Ba$_2$NiAs$_2$ in C2/m, no. 12
functional: r2SCAN+rVV10
stiffness coefficient c$_{15}$: 0.8 GPa
stiffness coefficient c$_{25}$: 1.8 GPa

K3Cu3P2 in R-3m, holes
functional: HSE06 with spin–orbit coupling
Seebeck coefficient at 900 K and a carrier concentration of 1e+18 cm⁻³: 796 uV/K
Seebeck coefficient at 900 K and a carrier concentration of 1e+19 cm⁻³: 597 uV/K
Seebeck coefficient at 900 K and a carrier concentration of 1e+20 cm⁻³: 399 uV/K
Seebeck coefficient at 900 K and a carrier concentration of 1e+21 cm⁻³: 205 uV/K

LiBi$_2$IrO$_6$ in P2$_1$/c, no. 14, iridium-193 Mössbauer spectra
functional: DFT-r2SCAN
nuclear quadrupole splitting of Ir: 0.66 mm/s
main component V$_{zz}$ of the EFG tensor at Ir: 3.95 ×10²¹ V/m²
Ir-site field-gradient asymmetry parameter: 0.72

SrEuTiO$_4$ in I4mm, no. 107
functional: r2SCAN+U
Curie–Weiss temperature: 9.2 K

Ag2BeGeS4 in I-4
functional: DFT-r2SCAN
rms atomic displacement of silver per Cartesian direction at 0 K: 0.053 angstrom
rms atomic displacement of beryllium per Cartesian direction at 0 K: 0.070 angstrom
rms atomic displacement of germanium per Cartesian direction at 0 K: 0.041 angstrom
rms atomic displacement of sulfur per Cartesian direction at 0 K: 0.052 angstrom

Cd$_3$O$_2$S in Cc, no. 9, gadolinium dopant on a cadmium site (GdCd), 4a (0.06, 0.23, 0.51), allowed μ$_i$ giving the lowest defect ΔH$_f$
functional: r2SCAN with HSE06 band edges
remark: further charges may be stable
energy of defect formation with the Fermi level at the gap centre: -0.37 eV

Ca$_3$Ir$_2$In$_3$ in Pnma, no. 62, iridium-193 Mössbauer spectra
functional: DFT-r2SCAN
nuclear quadrupole splitting of Ir: 2.10 mm/s
main component V$_{zz}$ of the EFG tensor at Ir: 11.8 ×10²¹ V/m²
Ir-site field-gradient asymmetry parameter: 0.98

hcp yttrium
functional: B3LYP
net magnetization: 0.62 μB/atom

F-43m GaSb(100) on I-42d ZnSnAs2(100), fit 3
functional: DFT-HSE06
remark: not checked against measurements
valence-band offset (film minus the substrate): 0.47 eV
conduction-band offset (film minus the substrate): 0.46 eV

LaIr2GaSi in I4mm
functional: DFT-r2SCAN
main component V$_{zz}$ of the EFG tensor at Ir: -4.81 ×10²¹ V/m²
Ir-site field-gradient asymmetry parameter: 0.64

Hf$_3$Sb/SiO$_2$ interface
functional: DFT-r2SCAN
remark: a learned potential made the glass
work of adhesion W$_{ad}$ for rigid separation: 1.192 J m-2

Sc$_5$CoRh$_4$ in P4/mmm, no. 123
functional: r2SCAN with spin–orbit coupling
magnetic anisotropy constant K: -0.015 MJ/m³
MCA energy: -0.015 meV per magnetic atom

Ca$_5$Ga$_2$Ge in I4/mcm, no. 140
functional: DFT-r2SCAN
main component V$_{zz}$ of the EFG tensor at Ga: -6.71 ×10²¹ V/m²
Ga-site field-gradient asymmetry parameter: 0.29
absolute value of the nuclear quadrupole coupling constant of gallium: 27.7 MHz
highest Ga NQR frequency: 14.1 MHz
main component V$_{zz}$ of the EFG tensor at Ge: 0.08 ×10²¹ V/m²
Ge-site field-gradient asymmetry parameter: 0.00

Cu$_4$Mo$_5$O$_{17}$ in P$\bar{1}$, no. 2, n-type conduction
functional: r2SCAN with spin–orbit coupling
remark: The undoped crystal's own electrons and holes change the coefficient by 10 μV/K or more up to 10¹⁸ per cm³ at 600 K and up to 10¹⁹ at 900 K, and the second set's often at heavier doping and lower temperature too. Those values hang on the gap, and on giving electrons and holes the same relaxation time. r2SCAN usually makes a gap too narrow. HSE06 gives these bands a gap of 1.65 eV; The electrons are so heavy that they may hop rather than move in bands, which the calculation assumes
Seebeck coefficient at 900 K and a carrier concentration of 1e+18 cm⁻³: -243 uV/K

SnBS$_3$ in P2$_1$/c, no. 14
functional: r2SCAN with spin–orbit coupling
intrinsic Seebeck coefficient at 900 K: -723 uV/K

C15 PrPt$_2$, hole transport
functional: DFT-HSE06
Seebeck coefficient at 600 K and a carrier concentration of 1e+18 cm⁻³: 16 uV/K
Seebeck coefficient at 600 K and a carrier concentration of 1e+19 cm⁻³: 16 uV/K
Seebeck coefficient at 600 K and a carrier concentration of 1e+20 cm⁻³: 16 uV/K
Seebeck coefficient at 600 K and a carrier concentration of 1e+21 cm⁻³: 22 uV/K